First-principles data

Within PBEsol on r2SCAN+rVV10 geometries, a free-standing (112) film of 12 cation layers cut from tetragonal (P42/nmc) HfO2 (indexed on a 3.6 × 3.6 × 5.2 Å cell, bare, held to its symmetry) (remark: not checked against measurements) is found to have a total energy of the corresponding bulk phase relative to the bulk m-phase (P21/c) of 134.8 meV per cation.
a freestanding (101)-oriented ZrO2 thin film 8 cation layers thick, cut from the ferroelectric orthorhombic Pca2_1 phase (polar axis c, with 5 H2O taken up on each face per 37 Å² cell) was studied in LDA on r2SCAN+rVV10 geometries (remark: not checked against measurements), where its total energy of the corresponding bulk phase relative to the bulk m-phase (P21/c) equals 40.1 meV per cation.